Calculated properties

| compound | system | method | remark | d_min(Rh–Rh) [Å] | largest bond length d(Rh–Rh) [Å] | surface–adsorbate Rh–C bond length [Å] |
|---|---|---|---|---|---|---|
| bare (111)-oriented rhodium surface | surface Rh atom (bonded to 9 Rh, and to C of the adsorbate; 0.1 Å above the adsorbate-free surface's top heavy atom; one of 5 alike) beside the adsorbed product of the step Ru(dmbd)(CO)3 → Ru(dmbd)(CO)2* + CO* (dmbd = 2,3-dimethylbutadiene), adsorbate coverage of 1.01 per nm² | r2SCAN+rVV10 | the product may have lower forms | 2.62 | 2.73 | 2.05 |